According to HSE06 ΔSCF on r2SCAN geometries, gold incorporated on the titanium sublattice (Au_{Ti}) in rutile TiO2 (charge +1, atom: Au with 6 O at 1.98 to 2.00 Å, part of the defect) (remark: such values missed their lab check, which had only other elements; the frozen core may make Au's shifts too large) has a ΔE_B(Au 4f) relative to Au_Ti (q = -3) of 6.63 eV.